First-principles data

P42/nmc tetragonal ZrO$_2$ containing 6.25% strontium and 6.25% tungsten on the metal sites, no applied stress, one SQS realization with cell contents Zr$_{28}$Sr$_2$W$_2$O$_{64}$ by r²SCAN+rVV10 => mass density ρ 6.230 g cm⁻³, ω$_{eff}$ of the polar phonons 227 1/cm
solid Sr(C11H14F6NO3)2 (C11H14F6NO3 has SMILES CCOCCOCCN=C(C=C([O-])C(F)(F)F)C(F)(F)F), molecular crystal, space group P21, 4 formula units per primitive cell, hypothetical packing copied from the Ba analogue by rev-vdW-DF2 => ρ$_{calc}$ 1.725 g cm⁻³, unique-axis length 14.305 Å